YGa2 (P6/mmm); r2SCAN meta-GGA; magnetic moment per atom: 0.00 μB/atom
HgTeSe2 (C2/m); HSE06+D3; magnetic moment per atom: 0.00 μB/atom
HgSbAs (P3m1); optB86b-vdW; magnetic moment per atom: 0.00 μB/atom
hafnium(II) bromide (R3m); HSE06+D3; magnetic moment per atom: 0.00 μB/atom
karrooite (magnesium dititanate) (Cmcm); HSE06+D3; magnetic moment per atom: 0.00 μB/atom
SbAs₃Se₆ (P2₁/m); r²SCAN+rVV10; magnetic moment per atom: 0.00 μB/atom
KTaB₂O₆ (Pmn2₁); HSE06 hybrid DFT; magnetic moment per atom: 0.00 μB/atom
Th₃In (Pm3̄m); r2SCAN meta-GGA; magnetic moment per atom: 0.00 μB/atom
Rh2O3 (R-3c); HSE06 hybrid DFT; magnetic moment per atom: 0.00 μB/atom
HgTi₃N₂ (P6₃/mmc); r2SCAN meta-GGA; magnetic moment per atom: 0.00 μB/atom
MnBO₃ (C2/c); r2SCAN meta-GGA; magnetic moment per atom: 0.00 μB/atom
CaCuBi (P6₃/mmc); r2SCAN meta-GGA; magnetic moment per atom: 0.00 μB/atom
Zr₃Tc₂Pd (P3̄m1); r2SCAN meta-GGA; magnetic moment per atom: 0.00 μB/atom
InGa7As8 (F-43m); r2SCAN meta-GGA; magnetic moment per atom: 0.00 μB/atom
Dy₃SbO₃ (C2/m); r²SCAN+rVV10 (remark: 4f moments left out); magnetic moment per atom: 0.00 μB/atom
K2Ti12O25 (P1); HSE06 hybrid DFT; magnetic moment per atom: 0.00 μB/atom
CaCr₂O(PO₄)₂ (Pnma); r²SCAN+U (remark: the magnetic order is undecided); magnetic moment per atom: 0.43 μB/atom
Cu2GaS3 (Cc); r2SCAN meta-GGA; magnetic moment per atom: 0.00 μB/atom
CoCr₂Se₄ (C2/m); r2SCAN meta-GGA; magnetic moment per atom: 0.00 μB/atom
Y₃Hf₂N₄ (P3̄m1); rev-vdW-DF2; magnetic moment per atom: 0.00 μB/atom
ScPdAl (P6̄2m); r2SCAN meta-GGA; magnetic moment per atom: 0.00 μB/atom
CePdIn₄ (Cmcm); r2SCAN meta-GGA (remark: the magnetic order is undecided); magnetic moment per atom: 0.00 μB/atom
Hf₅Bi₄ (P6₃/mcm); r²SCAN+rVV10; magnetic moment per atom: 0.00 μB/atom
Ni4Ga3Si (R3); r2SCAN meta-GGA; magnetic moment per atom: 0.00 μB/atom
GaVO₃ (P6₃/mmc); r²SCAN+U (remark: the magnetic order is undecided); magnetic moment per atom: 0.40 μB/atom
Rb2CdSiSe4 (I-42m); r²SCAN+rVV10; magnetic moment per atom: 0.00 μB/atom
Y6CN2 (C2/m); r²SCAN+rVV10; magnetic moment per atom: 0.00 μB/atom
Sc₂BiSe (P6̄m2); r2SCAN meta-GGA; magnetic moment per atom: 0.00 μB/atom
La₆UO₁₂ (R3̄); HSE06 hybrid DFT; magnetic moment per atom: 0.00 μB/atom
TlLaTe₂ (R3̄m); r²SCAN+rVV10; magnetic moment per atom: 0.00 μB/atom
CsSi₃As₃ (Pbam); r2SCAN meta-GGA; magnetic moment per atom: 0.00 μB/atom
ThRe₂Si₂ (Imma); r2SCAN meta-GGA; magnetic moment per atom: 0.00 μB/atom